Calculated properties

When the CH3CHC(O)CHC* + O* → CH2CHC(O)CHC* + OH* step on the (0001) surface of Ru is calculated with rev-vdW-DF2 (remark: not checked against measurements), the Δ_rE for separately adsorbed species is 0.30 eV.
When SiH4(a) → SiH3(a) + H(a) on the Mo(110) surface with a preadsorbed fluorine density of 10.7 atoms/nm² (A = 1.12 nm²) is calculated with optB88-vdW//rev-vdW-DF2 (remark: not checked against measurements; the layer rearranges into a higher form than its reference, and a lower one may exist; an adsorbed state may be short-lived; it may split as it lands; the layer has a lower arrangement that the search missed), the Δ_rE for separately adsorbed species is -0.94 eV.